compound, system, theory, remark, equilibrium charge state for EF = E_VBM of a-InGaZnO4 [e], stable charge state at the CBM of amorphous InGaZnO4 [e]
oxygen vacancy with 2 incorporated hydrogen atoms near the interface of amorphous SiO2 on amorphous InGaZnO4, 1.3 Å from interface 1 on the amorphous InGaZnO4 side, HISS, one site in one model; shallow levels aren't counted; the passivant doesn't stay bonded at the defect; includes a wider rearrangement of the stack, 4, 2
oxygen interstitial close to the amorphous Al2O3/amorphous InGaZnO4 interface, "z = 2.3 Å into a-InGaZnO4 (z = 0 at interface 1), nearest bonded atoms 2 O at q = +2, 2 Ga and 1 Zn at q = -2", TASK, one site in one model; shallow levels aren't counted; includes a wider rearrangement of the stack; the defect moves or rebonds away from this site, 0.00, -2